Computed values

Q: What does r2SCAN give for the (10$\bar{1}$0) face of Nb$_{2}$Co$_{3}$Ge in P6$_{3}$/mmc, No. 194 (8.4 Å slab)?
A: The surface energy per unit area is 2.89 J m-2.

Q: What does HSEsol give for Pt$_{7}$Ag$_{2}$ in P$\bar{3}$1m, No. 162?
A: The mean density of states in a window of roughly ±0.2 eV centred on E$_{F}$ is 0.808 states/eV per atom.

Task: estimate the rVV10 result for the neutral v<sub>Ta</sub> defect (site 2 of 2) in S<sub>8</sub>Ta<sub>2</sub>VW in Pmm2 (24-atom cell, from the pure elements).
Answer: E$_{f}$ 4.92 eV

Q: What does PET-OMat-S (machine-learned potential) give for the (111) face of Mg$_{2}$Rh$_{6}$C in Fm$\bar{3}$m, No. 225 (13.6 Å slab)?
A: The surface energy per unit area is 1.67 J m-2.

Task: estimate the HSE06 result for the (11$\bar{2}$0) face of AuIn$_{4}$Sb in R$\bar{3}$m, No. 166 (9.2 Å slab) (remark: doubtful).
Answer: WF 4.11 eV

Task: estimate the PBEsol+DMFT result for FeCr$_{2}$Se$_{4}$ in C2/m, No. 12.
Answer: largest persistent d-electron local moment in the paramagnet 3.046 μB and instantaneous d-shell moment (maximum over sites) 3.331 μB

Task: estimate the r2SCAN result for Hf$_{8}$InGaC$_{4}$Te$_{2}$ in Imm2, No. 44.
Answer: V/N 17.2 A^3/atom

Q: What does r2SCAN give for Sr substituting for La in LaPd2Au in Pmma (1 in 8)?
A: The mean density of states in a window of roughly ±0.4 eV centred on E$_{F}$ is 0.352 states/eV per atom.

Q: What does HSE06 give for the (001) face of HfAs in Cmcm, No. 63 (10.9 Å slab) (remark: doubtful: it includes the strain energy of another functional's geometry)?
A: The surface energy per unit area is 1.90 J m-2.

Q: What does rev-vdW-DF2 give for Ca2Pd6As3 in P-62m (remark: doubtful: it includes the strain energy of another functional's geometry)?
A: The formation energy per atom is -0.65 eV per atom.

Task: estimate the r2SCAN result for a strontium-for-barium substitution (6-fold site) in Ba$_{4}$HfO$_{6}$ in R$\bar{3}$c, No. 167 (on 1 of 16 sublattice sites).
Answer: unit-cell parameter a 10.41 Å, unit cell dimension c 12.78 Å, average bond length at the dopant site (6 nearest neighbors) 2.521 Å and volume change per atom -0.718 %

Q: What does r²SCAN+rVV10 give for the (11-20) surface of LaCrAs2 in R-3m (6.0 Å film)?
A: The surface energy per unit area is 1.31 J m-2.

Task: estimate the rev-vdW-DF2 result for MnNiS$_{4}$ in C2/m, No. 12.
Answer: net spin moment 0.40 μ_B/atom

Task: estimate the LDA result for BaSbAsO$_{6}$ in P312, No. 149.
Answer: calculated widest band gap in the vicinity of the Fermi level 3.157 eV and calculated occupied-unoccupied gap 3.157 eV

Task: estimate the r²SCAN+rVV10 result for Fe$_{16}$Co$_{4}$Ni$_{11}$Pt in Fmmm, No. 69.
Answer: mean density of states in a window of roughly ±0.4 eV centred on E$_{F}$ 0.742 states/eV per atom, spin polarization around the Fermi energy -63.47 % and maximum spin magnetic moment on a single atom 3.042 μB

Task: estimate the LDA result for L12 PdCu$_{3}$ in Pm$\bar{3}$m, No. 221.
Answer: mean density of states in a window of roughly ±0.4 eV centred on E$_{F}$ 0.383 states/eV per atom

Q: What does PBEsol give for a neutral vacancy on the zinc sublattice (5-fold site) in Y$_{2}$AuZn$_{5}$ in P2$_{1}$/m, No. 11 (32-site supercell, all Δμ = 0 relative to the elemental phases)?
A: The E$_{f}$ is 1.23 eV.

Q: What does r2SCAN give for CoPdSi$_{4}$ in R$\bar{3}$m, No. 166?
A: The V/N is 14.0 A^3/atom.

Q: What does HSE06 give for a germanium-for-phosphorus substitution (site 3 of 3) in Ga$_{4}$Al$_{3}$P$_{7}$ in R3, No. 146 (on 1 of 21 sublattice sites)?
A: The substitution energy is 2.36 eV.

Task: estimate the HSE06 result for a neutral gallium self-interstitial in Ga$_{3}$Al$_{2}$N$_{2}$P$_{3}$ in I$\bar{4}$m2, No. 119 (50-site supercell, all Δμ = 0 relative to the elemental phases) (remark: doubtful: it includes the strain energy of another functional's geometry).
Answer: E$_{f}$ 2.61 eV

Q: What does PBEsol give for TiTaIr$_{2}$Co$_{4}$ in Pmm2, No. 25?
A: The unit-cell parameter a is 3.657 Å, the unit-cell edge length b is 3.671 Å, the unit cell dimension c is 7.370 Å, the calculated density is 14.25 g/cm^3, the mean distance to the closest neighbouring atom is 2.557 Å and the mean nearest-neighbour (NN) distance of tantalum for a coordination number of 12 is 2.582 Å.

Q: What does optB88-vdW give for TaPt$_{2}$ in I4/mmm, No. 139?
A: The calculated band gap E$_{g}$ is 0.00 eV.

Task: estimate the HSE12 result for SrCdAsI in R$\bar{3}$m, No. 166.
Answer: calculated band gap E$_{g}$ 1.68 eV

Q: What does HSE06 give for a carbon-for-boron substitution in SrRh$_{2}$B$_{2}$ in Fddd, No. 70 (on 1 of 12 sublattice sites)?
A: The mean density of states in a window of roughly ±0.4 eV centred on E$_{F}$ is 0.171 states/eV per atom.